Simulation summary

According to r²SCAN+D3(BJ), AsP3 (#164) has a cell volume per atom of 22.2 Å3/atom.
At the PBEsol level, ScTiZr6Cu4 (#107) shows a cell volume per atom of 18.1 Å3/atom.
At the r²SCAN+rVV10 level, ScInAlN3 (#156) (-1% biaxial strain in the (0001) plane) shows a cell volume per atom of 10.6 Å3/atom.
According to PET-OMat-S (machine-learned potential), SrCa3S4 (P4/mmm) (+0.75% uniaxial strain along [110]) has a cell volume per atom of 24.7 Å3/atom.
According to PBEsol, Ca3SbBrCl2 (P4/mmm) has a cell volume per atom of 29.8 Å3/atom.
According to r²SCAN+D3(BJ), Na2InGaS4 (#82) has a cell volume per atom of 23.9 Å3/atom.
According to HSE06, Sc3Bi2 (#166) has a cell volume per atom of 27.0 Å3/atom.
At the GAM level, HgZn2S3 (#8) shows a cell volume per atom of 23.0 Å3/atom.
At the HSE06 level, Ga4In2N2Sb3As (P1) shows a cell volume per atom of 22.5 Å3/atom.
According to MACE-MPA-0 (machine-learned potential), MgHfZnGa (#47) has a cell volume per atom of 17.7 Å3/atom.
At the r2SCAN level, Pt5AlP (#123) shows a cell volume per atom of 14.9 Å3/atom.
At the BEEF-vdW level, BaZn3Si (#160) shows a cell volume per atom of 24.2 Å3/atom.
According to r2SCAN, Ga2GeSe (#122) has a cell volume per atom of 23.8 Å3/atom.
According to PET-OMat-S (machine-learned potential), BaCa3Al8 (#156) has a cell volume per atom of 22.8 Å3/atom.
According to AM05, Cu2Si (#166) has a cell volume per atom of 12.7 Å3/atom.
According to MACE-MPA-0 (machine-learned potential), SiGe (#146) (at 7.5 GPa) has a cell volume per atom of 18.3 Å3/atom.